Computed values

When YInCu2Te4 (P2/m) is calculated with evGW0@r²SCAN, the calculated direct gap E_g,dir is 0.302 eV.
We ran AM05 on VAl (Cm) and found that its calculated band gap E_g is 0.0 eV.
When SrMg2P2 (I4/mmm) is calculated with MACE-MPA-0 (machine-learned potential), the elastic tensor component C11 is 112.7 GPa, the elastic tensor component C12 is 8.59 GPa, the elastic tensor component C13 is 21.79 GPa, the elastic tensor component C33 is 74.20 GPa and the elastic tensor component C44 is -4.92 GPa.
We ran DFT (PBEsol) on Hf3TiO8 (Immm) and found that its volume is 12 Å3/atom.
We ran DFT (PBEsol) on Cu2CdSnSeS3 (Cm) and found that its volume is 21 Å3/atom.
When GeSi9 (R3m) is calculated with OFR2, the calculated band gap E_g is 0.7 eV.
We ran hybrid DFT (HSE06) on Pd3Al (Immm) and found that its density of electronic states g(E) within roughly 0.4 eV on either side of the Fermi level is 0.292 states/eV per atom.
When SrAg2Ge2 (I4/mmm) (lattice parameters set to SrNi2Ge2 values) is calculated with DFT (PBEsol), the ρλ figure of merit for c-axis transport is 11.98 10⁻¹⁶ Ω m².